Calculated properties

According to rev-vdW-DF2, an adatom of H on free-standing monolayer antimonene (buckled honeycomb) (remark: such values missed their lab check) has a donor level (0/+) above E_v of 0.19 eV, a donor level (0/+) below E_c of 1.03 eV, an ε(+1/0) vs. vacuum of -4.77 eV, an acceptor level (-/0) above E_v of 0.94 eV, an acceptor level (-/0) below E_c of 0.28 eV and an ε(0/-1) vs. vacuum of -4.01 eV.

At the r2SCAN+rVV10 with spin–orbit coupling level, Ru on Pd's site in free-standing monolayer PdSe2 (pentagonal) (remark: such values missed their lab check) shows a donor level (0/+) above E_v of -0.30 eV, a donor level (0/+) below E_c of 1.90 eV, an ε(+1/0) vs. vacuum of -5.90 eV, an acceptor level (-/0) above E_v of 1.17 eV, an acceptor level (-/0) below E_c of 0.44 eV and an ε(0/-1) vs. vacuum of -4.44 eV.